{"formula": "the gas-phase dissociative ionization e⁻ + W(CO)4(NCMe) → W(CO)4 + MeCN⁺ + 2 e⁻", "case": "NCMe: acetonitrile", "xc": "ωB97M-V//ωB97X-D3(BJ)", "remark": "not checked against measurements", "thermochemical onset at 0 K [eV]": 13.41}
{"formula": "gas-phase dissociation Cu(OH)(Me-amd)⁻ (rearranged) → Cu(Me-amd)⁻ (rearranged) + OH", "case": "Me-amd: N,N'-dimethylacetamidinato", "xc": "ωB97M-V//ωB97X-D3(BJ)", "remark": "not checked against measurements; the double hybrid and the other functionals disagree", "dissociation energy D_0 [eV]": 4.47}
{"formula": "gas-phase dissociation Ta(OMe)3 → Ta(OMe)2 + OCH3", "xc": "r²SCAN-D4//ωB97X-D3(BJ)", "remark": "not checked against measurements; a ground state's spin is unsure", "ΔE_diss(0 K) [eV]": 4.59}
{"formula": "the reaction cyclo[CCCHCHCCCHCH]* → CHCHCCCHCHCC* on Al/Ir-terminated IrAl(110)", "xc": "harmonic transition-state theory on r²SCAN+rVV10//rev-vdW-DF2", "remark": "the same calculation in rev-vdW-DF2 missed its lab check on barriers", "decadic logarithm of the forward rate coefficient in s⁻¹ at 200 °C": -8.2, "decadic logarithm of the forward rate coefficient in s⁻¹ at 300 °C": -4.3, "decadic logarithm of the forward rate coefficient in s⁻¹ at 400 °C": -1.6, "log10 of the reverse rate constant in s⁻¹ at 300 °C": -4.4}